Simulation summary

Within HSE06@PBE, Sn2SSe (space group R-3m) (remark: doubtful: the gap is so narrow that the bands may be crossed or inverted) is found to have a calculated bandgap energy of 0.06 eV.
Within PBEsol, Ag2CoSn (space group Fm-3m) is found to have a DOS near E_F (about ±0.2 eV) of 1.211 states/eV per atom, an average v_F of 2.498 10⁵ m/s, a spin polarisation in the vicinity of the Fermi level of -72.19 % and a maximum atom-resolved spin moment of 1.425 μB.